formula, space group, case, theory, remark, result
amorphous oxide of Ga and Zn in the atomic ratio 5:1, -, "Ga atom (bonded to 4 O; 2.87 Å from the defect) at an O vacancy (charge +2; the missing O was bonded to 3 Ga; nearest metals Ga at 2.1 Å, Ga at 2.6 Å, Ga at 2.7 Å, Ga at 2.9 Å and Ga at 3.8 Å)", r2SCAN, "not checked against measurements; a learned potential made the glass; includes a lasting rearrangement of the glass; without the cell's charged background, about 0.2 eV higher per unit of positive charge; with the core hole its sign may differ", Ga 1s XPS binding energy shift (initial-state approximation) referenced to the mean of all Ga sites in the defect-free film 0.73 eV; initial-state chemical shift of the Ga 1s XPS binding energy from the same atom's defect-free value 0.12 eV
GaAl7N8, Cm, "Pt on Ga's site, an ordered alloy", HSE06, "spin-orbit coupling matters here, and is left out; less sure for a partly filled d or f shell; the host's gap may be too narrow", (−1/−2) level relative to the valence band maximum 3.55 eV; (−1/−2) level's depth below the conduction band minimum 1.68 eV; (−2/−3) level relative to the valence band maximum 4.23 eV; (−2/−3) level's depth below the conduction band minimum 0.99 eV
ordered Hf₀.₅Zr₀.₅O₂, Pc, "lanthanum-tantalum pair (La_Hf–Ta_Hf), polar orthorhombic phase, Hf and Zr in alternate (001) planes, charge +1, spin 1/2, about C1 symmetry, nucleus: O with 1 O at 2.08 Å, 2 Hf at 2.21 to 2.25 Å and 2 Zr at 2.22 to 2.33 Å, 2.08 Å from the atom with the most spin", HSE06, "a lower, rearranged state exists", PAW-sphere p spin population of the atom 0.347 electrons
elementary step HCOOH* → HCO* + OH* on Mo(110) at an I precoverage of 5.3 nm⁻², -, supercell area of 1.12 nm², harmonic transition-state theory on RPBE//rev-vdW-DF2, "the layer rearranges into a higher form than its reference, and a lower one may exist; the reactant is unbound in this method, so this means little", base-10 logarithm of the forward reaction rate constant in s⁻¹ at 200 °C 10.4; base-10 logarithm of the forward reaction rate constant in s⁻¹ at 300 °C 10.9; base-10 logarithm of the forward reaction rate constant in s⁻¹ at 400 °C 11.3